First-principles data

SiBr2I + I channel of gas-phase SiBr2I2 dissociation by r2SCAN-D4//ωB97X-D3(BJ) (remark: not checked against measurements) → BDE(0 K) 2.76 eV
isolated system of one neutral potassium atom and one neutral cadmium atom, lowest electronic state found, head-on collision, vs. center-of-mass energy by scalar-relativistic Hartree-Fock (remark: not checked against measurements) → r_min at 1000 eV 0.592 Å, r_min at 3000 eV 0.4011 Å
alpha-Al2O3 (space group R-3c), P on Al's site, charge +2, no free-carrier scattering, averaged over directions by HSE06 (partly with r2SCAN force constants) + T-matrix and Boltzmann transport (remark: the same calculation in r2SCAN missed its lab check on dopants that give free carriers; the defect's scattering is probably a little low) → lattice thermal conductivity at 300 K for a defect concentration of 1 × 10¹⁷ cm⁻³ 37.3 W/mK, phonon heat conductivity for 1 × 10¹⁸ defects per cubic centimetre at 300 K 37.3 W/mK, lattice thermal conductivity κ_l (300 K, 1e19 defects/cm³) 36.8 W/mK, lattice contribution to the thermal conductivity at 300 K with 1 × 10²⁰ defects per cm³ 33.3 W/mK, 300 K lattice thermal conductivity at a defect density of 1E21 cm-3 22.8 W/mK
amorphous Si3N4 film surface with NH2 and NH site densities of 4.3 and 4.3 nm⁻², respectively, reaction CoCp(CO)2 → CoC7H5O2* (in which the surface's Si-N bond parts; CoCp(CO)2 = dicarbonyl(cyclopentadienyl)cobalt), 1.16 nm² supercell, gas pressure 10 Pa by transition-state theory on optB88-vdW//r2SCAN+rVV10 (remark: r2SCAN+rVV10 missed its lab check on sticking probabilities; its edge-sharing tetrahedra may be unusually reactive; one patch of a glass that a learned potential made; the product can fall back, so it assumes a further step that takes 1 s; the slab has a lower form; with estimated vibrations) → log10 of the net rate per site in s⁻¹ at 150 °C, ignoring competing reactions -11.1, log10 of the net rate per site in s⁻¹ at 250 °C, ignoring competing reactions -9.5, log10 of the net rate per site in s⁻¹ at 350 °C, ignoring competing reactions -9.4, log10 of the net rate per site in s⁻¹ at 450 °C, ignoring competing reactions -10.2
aqueous [Si(C3H2O4)(C3H3O4)(OH)(H2O)2], octahedral, singlet, ligand bound by 3 carboxyl O, protonated at carboxyl O; ligand, in any protonation state: malonate by B3LYP-D4/C-PCM with no outer waters → internuclear distance between the most positively charged H and the O bonded to it 0.973 Å, zero-point vibrational energy 500.2 kJ/mol, silicon coordination number (CN) 6
gas-phase protolysis Ru(EtCp)(dmpd) + CH3OH → Ru(CH3O)(EtCp) + Hdmpd, Hdmpd: 2,4-dimethyl-1,3-pentadiene, dmpd: 2,4-dimethylpentadienyl by ωB97X-D3(BJ) → new Ru–O bond length in the first product 1.86 Å, Mayer bond order of the new Ru-O bond in the first product 0.78, q_Hirshfeld(Ru) in product 1 0.34 e, d(H–C) of the new bond in the second product 1.10 Å, H-C Mayer BO (bond formed, product 2) 0.96
rutile TiO2, (100) film strained 50% of the way to the lattice of RhO2, space group Pnn2 by G0W0@PBEsol on r2SCAN+rVV10 geometries (remark: not checked against measurements) → calculated E_gap 3.60 eV
fcc Cu(111) / one sheet of graphene / hcp Ru(0001) junction, stacking order bottom→top, 16:16:13 surface-cell matching, strains up to 1.8%, each layer's close-packed direction rotated by 0°, then 14°, relative to the one beneath, sheet aligned by its zigzag rows by r2SCAN + Landauer transport (remark: this method missed its lab check on sharp joins of pure metals; an idealized interface) → resistance–area product (RA) 3.90 fΩ m², mean electron reflection probability for incidence from the lower Cu 80.9 %, average probability that an electron coming from the upper Ru is reflected 87.1 %, Landauer conductance per unit area 0.2154 ×10¹⁵ S/m²
CH3Cl on Si/Ti-terminated Ti5Si3(0001) by optB88-vdW//rev-vdW-DF2 (remark: the same calculation in rev-vdW-DF2 missed its lab check on binding energies; the program warned about an electronic state; some starts fell apart, so it may be short-lived) → harmonic-oscillator adsorption free energy at 10 Pa, 200 °C 0.32 eV, harmonic-oscillator adsorption free energy at 10 Pa, 300 °C 0.54 eV, harmonic-oscillator adsorption free energy at 10 Pa, 400 °C 0.75 eV
a single Co adatom on bare RuAl(110) by RPBE (remark: the same calculation in r2SCAN+rVV10 missed its lab check on barriers) → lowest-barrier direction's hop activation energy 0.593 eV
MoSi2 (space group I4/mmm), C11b structure, under a constant hydrostatic pressure of 8 GPa, in tension along [100], other stresses relaxed, stress and strain counted from the hydrostatic state by r²SCAN (remark: past the first instability in r2SCAN) → enthalpy change ΔH at a tensile strain of 15% 290.0 meV per atom, enthalpy change ΔH at a tensile strain of 16% 321.6 meV per atom, enthalpy change ΔH at a tensile strain of 17.5% 372.8 meV per atom, enthalpy change ΔH at a tensile strain of 20% 444.5 meV per atom
hafnium zirconate (space group Pc), V_{O}-C_{O} complex, polar orthorhombic phase, Hf and Zr in alternate (001) planes, charge +3, spin 1/2, on the O site with 1 Hf and 2 Zr at a mean 2.11 Å and the O site with 2 Hf and 1 Zr at a mean 2.11 Å, about C1 symmetry, nucleus: O with 1 C at 1.40 Å, 1 Hf at 2.17 Å and 2 Zr at 2.21 to 2.28 Å, 1.4 Å from the atom with the most spin by HSE → smallest-magnitude principal value of the ¹⁷O hyperfine tensor 5.90 MHz, ¹⁷O A-tensor eigenvalue of intermediate magnitude 7.45 MHz, largest-magnitude principal value of the ¹⁷O hyperfine tensor -40.9 MHz, core-polarization contribution to the ¹⁷O isotropic hyperfine coupling constant 11.8 MHz
IGZO (space group R3m), point defect Hf_{In}, ordered structure, charge state +1, phonon-carrier scattering neglected, defect concentration 1×10²⁰ cm⁻³, directionally averaged by HSE06 (partly with r2SCAN force constants) + T-matrix and Boltzmann transport (remark: the same calculation in r2SCAN missed its lab check on dopants that give free carriers; the defect's scattering is probably a little low; the real, disordered material conducts heat much less well) → phonon thermal conductivity at 300 K with defect-induced force-constant changes but no mass difference 24.1 W/mK
Cl at the Σ7 (321)[-111] symmetric tilt grain boundary in bcc Mo, most stable interstitial site, one solute atom per 0.93 nm² by r²SCAN (remark: this method missed its lab check) → segregation energy relative to a substitutional site in bulk Mo (negative = favorable segregation) -2.21 eV
a-Ga-Zn-O (cation ratio Ga:Zn = 1:2), O atom (bonded to 4 Zn; 2.88 Å from the defect) at an O vacancy holding one H (charge -1; as H on metal; the missing O was bonded to 4 Zn; nearest metals Zn at 1.6 Å, Zn at 1.8 Å, Zn at 1.9 Å, Zn at 2.1 Å and Zn at 2.9 Å) by LAK on r2SCAN geometries (remark: such values missed their lab check; a learned potential made the glass; it may ionize in a larger cell; metals trap two of the electrons, and in HSE06 such forms are almost never as stable as charge +1) → ¹⁷O quadrupolar coupling constant C_Q 2.05 MHz
hydroxyl-terminated bixbyite In2O3(111) with 3.4 bridging OH groups per square nanometer, C atom (in C2H5S; bonded to 2 H, C and S) of the adsorbed product of the step OH* + EtSH → SEt* + H2O, at a coverage of 0.56/nm² by PBEsol ΔSCF on r2SCAN+rVV10 geometries (remark: its lab check passed, but had no case like this; the product may have lower forms) → carbon 1s ionisation energy referred to the adsorbate-free surface's vacuum level after calibration against a single measured line 289.63 eV
copper (space group Fm-3m), substitutional-interstitial W-O pair (W on the Cu site), periodic simulation cell of 108 sites by RPBE on rescaled r2SCAN geometries (remark: not checked against measurements) → maximum binding energy among the configurations examined (attraction positive) 0.726 eV
alpha-tin(II) oxide (space group P4/nmm), point defect Cr_{i} by HSE (remark: a lower state may be missing; this method missed its lab check) → q_max (stable charge states) 1 e, minimum stable charge state 0.00 e
reaction SiClF3* → SiClF2* + F* on Ru/Si-terminated CsCl-type RuSi(110) by rev-vdW-DF2 (remark: this method missed its lab check; the saddle is mainly another motion than the bond's breaking) → activation energy from the adsorbed reactant 0.84 eV, transition-state energy relative to the gas-phase reactant 0.57 eV
H interstitial near the SiO2/4H-SiC(1-100) interface, amorphous SiO2 layer, 5.6 Å away from interface 2, bonded to 1 oxygen when the charge is +1 and to 1 silicon when it is -1 by TASK (remark: one site in one model; the same calculation in HSE06 missed its lab check) → ε(+1/-1) − E_VBM, 4H-SiC 1.71 eV
zincblende gallium monophosphide, point defect Ti_{Ga}, defect charge +1, conc. 1E20 cm-3, temp. 300 K, relaxation-time approx., w/o free-carrier scattering by r2SCAN + T-matrix and Boltzmann transport (remark: this method missed its lab check on dopants that give free carriers; the defect's scattering is probably a little low) → 50% accumulation frequency of the lattice thermal conductivity 1.7 THz, mean free path below which phonons carry 50% of the heat 450 nm
OH-covered wurtzite CoO(0001) (5.7 bridging OH/nm²) as a model for the native oxide on Co, reaction pyridine → C5H4N* + H* (by C-H scission), 1.40 nm² supercell by r2SCAN+rVV10 (remark: this method missed its lab check on barriers; a lower path may exist; other bonds change too) → E_TS relative to the separated reactants -0.18 eV
Al(CH3CH(CH2)CH3)Cp adsorbed on Al-terminated θ-CuAl2(001) by RPBE//rev-vdW-DF2 (remark: the same calculation in rev-vdW-DF2 missed its lab check; a bond is so stretched that an adsorbate may be little more than its pieces) → formation energy referenced to solid Al and gas-phase CH4 and H2 9.81 eV
gas-phase F/N(CH3)2 exchange between WF6 and Al(N(CH3)2)3 yielding W(N(CH3)2)F5 and Al(N(CH3)2)2F by ωB97X-D3(BJ) → S(TS) − ΣS(isolated starting reactants) at 298 K and 1 bar for step 2 of 2 on the singlet path -204.4 J/(mol K), zero-point vibrational energy (ZPVE) of the transition state relative to the separated reactants for singlet step 2 of 2 11.9 kJ/mol